Crystal  Case  Method  Remark  Result
2-atom W cluster on β-Si₃N₄(101̄0) with 4.5 NH₂ and 4.5 NH per nm²  most stable isomer not lying flat on the surface  r²SCAN+rVV10  may include a change of the surface itself  shortest W-W distance within the cluster 2.12 Å; shortest distance to a surface N atom 2.37 Å; net Bader charge on the cluster 0.04 e; net Hirshfeld spin moment on the cluster 0.4 μB; adhesion energy against the free cluster frozen in this shape (positive if bound) 2.28 eV
a-In–Ga–Zn–O with cation ratio In:Ga:Zn = 4:1:1  In atom (bonded to 5 O; 3.37 Å from the defect) at an O vacancy holding one H (charge -1; as H on metal; the missing O was bonded to 3 In and 1 Ga; nearest metals In at 1.6 Å, In at 1.7 Å, In at 2.5 Å, In at 3.3 Å and In at 3.4 Å)  DFT (r2SCAN)  such values missed their lab check, which had only other elements; a learned potential made the glass; it may ionize in a larger cell; metals trap two of the electrons, and in HSE06 such forms are almost never as stable as charge +1  quadrupole coupling C_Q of ¹¹⁵In 177 MHz; field-gradient asymmetry η 0.65
a-In–Ga–Zn–O with cation ratio In:Ga:Zn = 1:3:6  Zn atom (bonded to 4 O; 3.94 Å from the defect) at an O vacancy (charge 0; the missing O was bonded to 2 Ga and 1 Zn; nearest metals Ga at 1.3 Å, Ga at 1.3 Å, Zn at 3.0 Å, Zn at 3.0 Å and Zn at 3.5 Å)  HSE06 on r²SCAN geometries  such values missed their lab check; a learned potential made the glass; includes a lasting rearrangement of the glass  quadrupole coupling C_Q of ⁶⁷Zn 28.3 MHz
low-density amorphous InGaZnO₄ (5.53 g/cm³)  In atom (with a share of the trapped electrons; neighbours O at 2.17, 2.20, 2.25, 2.31 and 2.39 Å; nearest metal In at 3.14 Å; 1.89 Å from the defect) at an O vacancy (charge 0; the missing O was bonded to 2 In and 1 Zn; nearest metals In at 1.6 Å, In at 1.9 Å, Zn at 3.4 Å, Zn at 3.4 Å and Zn at 3.5 Å)  HSE06 ΔSCF on r²SCAN geometries  not checked against measurements; a learned potential made the glass  core-level In 3d binding-energy shift (relative to its element's mean in the defect-free film) -0.05 eV
reaction Ru(dmpd)2(g) + 28 N2O(g) → Ru(s) + 14 CO2(g) + 11 H2(g) + 28 N2(g)  dmpd: 2,4-dimethylpentadienyl  r²SCAN+rVV10//rev-vdW-DF2  this method missed its lab check, putting depositions too far uphill  electronic reaction energy -64.21 eV; reaction free energy with each gas at 1 bar (200 °C) -83.38 eV; reaction free energy with each gas at 1 bar (300 °C) -86.70 eV; reaction free energy with each gas at 1 bar (400 °C) -90.10 eV
CrB-type TaB  -  r²SCAN + SOC  not checked against measurements  product ρλ of resistivity and mean free path (constant mean free path, along a) 22.1 ×10⁻¹⁶ Ω m²; product ρλ of resistivity and mean free path (constant mean free path, along b) 15.2 ×10⁻¹⁶ Ω m²; product ρλ of resistivity and mean free path (constant mean free path, along c) 14.9 ×10⁻¹⁶ Ω m²; product ρλ of resistivity and mean free path (constant mean free path, averaged over directions) 16.8 ×10⁻¹⁶ Ω m²
Hf on Ta's site in amorphous Ta2N  mean over sites  DFT (r2SCAN)  not checked against measurements; a learned potential made the glass; some hops don't start from their lowest state; sites were chosen for an easy hop of the host's atom  binding energy to a neighbouring Ta vacancy (positive if they attract) 0.53 eV; barrier to hop into a neighbouring Ta vacancy 0.63 eV; activation energy of the vacancy hop relative to Ta's own (barrier difference less binding) -0.61 eV
aqueous-phase silicon–oxygen bond scission by HF with H₃O⁺ participation in silicon oxynitride modeled as the SiF₃-OSi(NH₂)₃ cluster  3 more waters included explicitly, 1 mol dm⁻³ etchant with its components already associated, proceeds associatively  PBE0-D3(BJ)/SMD//B3LYP-D4  this method missed its lab check  Gibbs energy of the fourth transition state relative to the separated reactants (Si-O breaks and H transfer, 25 °C) -25.5 kJ/mol; Gibbs energy of the product complex relative to the separated reactants (25 °C) -55.7 kJ/mol